Lu5YCr2O12 (P1) was studied in r²SCAN+U (remark: the magnetic order is undecided), where its magnetization M equals 0.30 μ_B/atom.

ThMn<sub>2</sub>GeC (Cmcm, No. 63) was studied in DFT (r2SCAN), where its atomic volume equals 16.3 Å³/atom.

MgPtBr<sub>4</sub> (P-42c, No. 112) was studied in hybrid DFT (HSE06), where its formation energy from the elements equals -0.94 eV/atom.

FeNiPt2 (I4/mmm) was studied in DFT (r2SCAN), where its magnetization M equals 1.24 μ_B/atom.

Within DFT (PBE), LiLaRh<sub>4</sub>B<sub>4</sub> (F222, No. 22) is found to have a ρ of 6.90 g/cm^3, a formation energy with respect to competing phases of 60 meV atom⁻¹, an atomisation energy per atom of 5.91 eV/atom and a density of states at the Fermi level of 0.21 per eV per atom.

Within hybrid DFT (HSE06), Sr<sub>2</sub>SnS<sub>4</sub> (Ama2, No. 40) is found to have a calculated VBM–CBM gap of 3.61 eV.

Hf<sub>2</sub>TaFe<sub>3</sub>Sb<sub>3</sub> (Imm2, No. 44) was studied in DFT (PBE), where its maximum local moment m<sub>max</sub> equals 0.80 μB, its saturation magnetisation μ_0M_s equals 0.14 T, its absolute value of the spin polarization at E<sub>F</sub> equals 98 % and its ferromagnetic stabilization energy relative to the lowest competing magnetic order equals 14 meV per magnetic atom.

K2CaSc2S5 (R3m) was studied in r²SCAN+rVV10 (remark: the crystal is unstable), where its ΔE<sub>rxn</sub> for S(s) loss equals 3.58 eV per S atom.